DFT results

At the r2SCAN+D3(BJ) level, monoclinic Ga2Al6Te3Se5 in Pm, #6 shows a formation energy per atom of -0.62 eV atom⁻¹.
According to PBE+D4, the (101) face of khatyrkite (CuAl2) (7.5-Å-thick slab) has a density of states within about 0.2 eV of the Fermi energy of 0.355 states/eV per atom.
According to r2SCAN, a neutral missing Ge atom (site 5 of 5) in monoclinic Ge5SiN8 in Pm, #6 (28-atom simulation cell, with respect to the elemental phases) (remark: doubtful: it includes the strain energy of another functional's geometry) has a defect formation enthalpy ΔHf of 9.43 eV.
According to PBE, a Ge-for-Si substitution (site 1 of 2) in tetragonal ZrHfSi2O8 in I-4m2, #119 (substituted fraction x = 1/6) has an energy of substitution of 3.75 eV.
At the PBEsol level, trigonal Al5GaP6 in P3m1, #156 shows a unit cell dimension a of 3.857 Å and a c of 19.01 Å.
At the MACE-MPA-0 (machine-learned potential) level, face-centered cubic Li(110) (7.6-Å-thick slab) shows a surface energy σ of 0.49 J/m^2.
At the r2SCAN level, monoclinic CoRuSi4(110) in C2/m, #12 (7.1-Å-thick slab) shows a density of states within about 0.2 eV of the Fermi energy of 0.424 states/eV per atom.
According to PBEsol, In2Ga3P2As3 in Imm2 has a formation energy per atom of -0.26 eV atom⁻¹.